DFT results

Formula; Symmetry; Case; Theory; Remark; Binding energy to the step (from its best terrace site to its best step site, positive if it gathers at steps) [eV]; Change in the step energy per length (on moving the Br from the terrace to the step) [meV/Å]; Log10 of the ratio of its best step site's occupancy to its best terrace site's (dilute Boltzmann estimate at 25 °C); Log10 of the ratio of its best step site's occupancy to its best terrace site's (dilute Boltzmann estimate at 200 °C); Log10 of the ratio of its best step site's occupancy to its best terrace site's (dilute Boltzmann estimate at 400 °C)
Mo; Im-3m; Br adatom on the (110) surface, non-reconstructed (5 4 -1) slab, steps ∥ [1-11], 11.5 Å terraces, 8.1 Å of step per Br atom; DFT-PBEsol; the same calculation in r2SCAN+rVV10 missed its lab check; 0.21; -25; 3.5; 2.2; 1.5